Simulation summary

Compound, Space group, Case, Functional, Remark, Result
PtSc6Te2, "P31m, #157", "neutral N interstitial defect, 27 atoms per supercell, pure elements as reference", HSE, doubtful: it includes the strain energy of another functional's geometry, defect formation energy -1.88 eV
Sc3SiTe2 (010), "C2/m, #12", d_slab = 6.0 Å, r²SCAN, -, average nearest-neighbor distance 2.775 Å; vertical distance between the film's topmost and bottommost nuclei 4.244 Å; separation of the closest pair of atoms 2.659 Å
Ag7Cr, "Fm-3m, #225", -, r²SCAN, -, lattice parameter a 8.198 Å
LaGa2Ge2, P-3m1, -, HISS, -, DOS within ~0.4 eV of EF 0.253 states/eV per atom
Br6NaRb2Rh, -, "(10-10) slab, ~13 Å thick, indexed on the ordered crystal's axes, outermost Rb replaced by Tl", MGGAC, -, theoretical minimum direct band gap 2.341 eV
CaNiP2Pd, "I-4m2, #119", -, LDA, -, theoretical VBM–CBM gap 0.00 eV
C2Ge4Si5Sn, "P3m1, #156", -, r2SCAN-L, -, DOS within ~0.4 eV of EF 0.071 states/eV per atom
CrInO3 (10-11), "R-3, #148", d_slab = 8.6 Å, HISS, -, theoretical VBM–CBM gap 2.16 eV
Al4InN2P3, "R3m, #160", -, GGA-PBEsol, without LO-TO splitting, highest optical phonon frequency at Γ 702 cm^-1
K2Pd3Te4, "Fmmm, #69", "As substitutional on Te, 1 out of 16", HSE, -, theoretical max. energy gap near EF 0.654 eV; theoretical occupied-unoccupied gap 0.000 eV
CsH2N, P21/m, "(110) surface, 9.6 Å film", LDA, -, valence band maximum below the vacuum level 2.96 eV
S3V2, "P-1, #2", "Se substitutional on S (site 2 of 3), 1 out of 18", GGA-PBEsol, -, lattice parameter a 5.579 Å; lattice constant b 5.621 Å; cell parameter along the c axis 6.522 Å; average nearest-neighbor distance at the 4-coordinate dopant site 2.522 Å; atomic volume change ΔΩ/Ω0 0.815 %
RaS2 (010), "C2/c, #15", d_slab = 7.2 Å, r²SCAN, doubtful: it includes the strain energy of another functional's geometry, surface energy per unit area 0.64 J/m²
FePdPt4, -, "(101) slab, approximately 11 Å thick, with Au on the outermost Pt sites", r²SCAN, -, DOS within ~0.2 eV of EF 0.895 states/eV per atom; spin polarization near EF -27.59 %; maximum local spin moment 3.349 μ_B
Sn4PtS10, C2/m, -, rev-vdW-DF2, -, average volume per atom 22.2 A^3/atom
AuIn4PdSr2, "Amm2, #38", -, BEEF-vdW, -, DOS within ~0.2 eV of EF 0.423 states/eV per atom
Al4NiPt3, "P4/mmm, #123", "neutral missing Ni atom, 32 atoms per supercell, pure elements as reference", r2SCAN-L, doubtful: it includes the strain energy of another functional's geometry, defect formation energy 0.86 eV
Nb4GaGe, P4/mcc, "(101) surface, 10.0 Å film", HSE, -, theoretical VBM–CBM gap 0.00 eV
NbRu2Zr (110), "Fm-3m, #225", d_slab = 9.0 Å, r²SCAN, -, workfunction 4.29 eV
Ac2O3, P-3m1, "S substituting for O (6-fold site), 1 in 27", r2SCAN+D3(BJ)-ATM, -, substitution energy E_sub 2.03 eV
Ga3Y4Zn (010), "Imm2, #44", d_slab = 10.7 Å, HSE, -, DOS within ~0.2 eV of EF 0.748 states/eV per atom
Fr2Ga3, "Fmmm, #69", "Zn substitutional on Ga (5-fold site), 1 out of 18", PET-MAD-S 1.6 (machine-learned potential), -, substitution energy E_sub 0.28 eV
Mg8Ga2SnPb, I4/mmm, -, PET-OMat-S (machine-learned potential), -, formation energy -0.09 eV/atom
Hf2N4NbV, "Cm, #8", -, PBEsol+DMFT, -, largest paramagnetic-state d-shell local moment at long times 0.443 μ_B; instantaneous d-shell moment (maximum over sites) 1.772 μ_B; quasiparticle mass enhancement 1.486
GaRhSr2 (11-20), "R3m, #160", d_slab = 10.7 Å, r2SCAN+D3(BJ), -, workfunction 2.85 eV
CrHfPt6, "P4/mmm, #123", -, HSE, -, DOS within ~0.4 eV of EF 0.519 states/eV per atom; spin polarization near EF 11.82 %; maximum local spin moment 3.536 μ_B
Fr2NbRbTe4, "I-42m, #121", -, PET-MAD-S 1.6 (machine-learned potential), -, stiffness matrix element C11 23.62 GPa; stiffness matrix element C12 4.33 GPa; stiffness matrix element C13 3.59 GPa; stiffness matrix element C33 23.76 GPa; stiffness matrix element C44 -2.45 GPa
Y2ZnGa3, P3m1, -, GGA-PBEsol, -, formation energy -0.66 eV/atom
Al6AuGe4La2 (10-11), "R-3m, #166", d_slab = 7.3 Å, PET-OMAD-S (machine-learned potential), -, surface energy per unit area 0.99 J/m²
WC-type TeZr, -, "Sc substitutional on Zr, 1 out of 18", PET-MAD-S 1.6 (machine-learned potential), -, substitution energy E_sub -0.57 eV
Fe2Ni7, P-31m, "(0001) surface, 18.1 Å film", r2SCAN+rVV10, -, net magnetization 1.22 μB per atom
BrIn8S11, -, ultrathin sheet, TM, doubtful, workfunction 4.12 eV